At the BEEF-vdW, on RPBE's structures level, the (001) surface of PdTi4Te8 in C2/m shows a ΔE$_{ads}$ of Cl* (DFT, BEEF-vdW) of -0.25 eV.

At the DFT-PBEsol level, AlTa$_2$Zr$_3$C in Fd$\bar{3}$m, #227 shows a volumetric mass density of 9.11 g/cm³, an energy relative to competing phases of 180 meV atom⁻¹ and a total DOS at the Fermi energy of 0.94 per eV per atom.

At the r²SCAN+rVV10 level, BiRhNa in I4/mmm, #139 shows a formation enthalpy of -0.22 eV per atom.

At the r²SCAN+rVV10 level, In$_3$NaSe$_3$ (100) in Pnnm, #58 shows a VBM depth below vacuum of 4.50 eV.

According to DFT-r2SCAN, Zr$_2$NaO$_2$ (01$\bar{1}$8) in R$\bar{3}$m, #166 has an electron work function of 2.43 eV.

At the DFT-r2SCAN level, Cu$_7$Si$_2$ in Cmcm, #63 shows a bulk modulus of 163 GPa.

At the DFT-r2SCAN level, Tl$_{16}$ZnAu$_{30}$NiAs$_4$P$_{28}$ in Pm, #6 shows a net spin moment of 0.00 μB per atom.

According to DFT-r2SCAN, Sr3Zr4N7 in P21/m has a cell volume per atom of 14.3 Å³/atom.

According to r²SCAN+rVV10, ThMnBi$_{21}$Pb$_5$Te$_{20}$Se$_4$S$_4$ in Cm, #8 has a formation enthalpy of -0.39 eV per atom.

At the DFT-r2SCAN level, W$_5$Sc$_2$B$_7$ (111) in Cmcm, #63 shows a γ$_{surf}$ of 2.95 J/m^2.

At the r²SCAN+rVV10 level, InCuI$_2$ (100) in I$\bar{4}$2d, #122 (remark: perhaps lowered by a distortion) shows a γ$_{surf}$ of 0.22 J/m^2.

According to DFT-r2SCAN, V$_3$Te in Pm$\bar{3}$n, #223 has a particle elongation (Gibbs–Wulff construction) of 1, a flatness of the equilibrium crystal habit of 1, a Wulff area fraction of the main facet family of 47 %, a ⟨γ⟩_Wulff of 1.80 J/m^2, a nanoparticle formation energy (size 5 nm) of 0.014 eV per atom and a sphericity (Wulff construction) of 0.97.

According to DFT-HSE06, Mg$_5$S$_6$ in R$\bar{3}$m, #166 has a calculated VBM–CBM gap of 2.99 eV.

At the r²SCAN+rVV10 level, Zn$_4$Mg$_2$Ca$_2$As$_2$Te$_3$Se$_2$ in R3m, #160 shows a net spin moment of 0.00 μB per atom.

At the DFT-r2SCAN level, a neutral vacancy on the oxygen sublattice in Os$_4$Y$_5$Ca$_7$O$_{24}$ in P1, #1 shows a ΔM$_{tot}$ per vacancy of 0.11 μB.

At the DFT-r2SCAN level, Zr30In4BCBi18 in P31m shows a cell volume per atom of 22.6 Å³/atom.